formula; space group; case; theory; result
SnVS3Se; P3m1; -; HSE06+D3(BJ); volume per atom 19.4 Å³ per atom
GaAl₂P₃; I4̄m2; +2% biaxial strain in the (001) plane; GFN1-xTB (tight binding); "strain energy 5.301 meV/atom; direction-averaged in-plane stress σip (positive for tension) 1.916 GPa"
Ca3Mg4Ag2La3; Imm2; -; DFT-r2SCAN; bulk modulus 36 GPa
H2Hg2O3; P-3m1; -; vdW-DF-cx; calculated VBM–CBM gap 0.00 eV
MgCo₂P₂; I4/mmm; -; SevenNet-l3i5 (machine-learned potential); heat of formation -0.70 eV/atom
CuLaO₂; R3̄m; -; r²SCAN+D3(BJ); volume per atom 13.3 Å³ per atom
CsRbNaAlH₆; F4̄3m; +0.5% biaxial strain in the (001) plane; HISS; calculated Eg (direct) 4.140 eV
Sn₄S₂SeTe; Cm; -; DFT-r2SCAN; calculated Eg (direct) 0.354 eV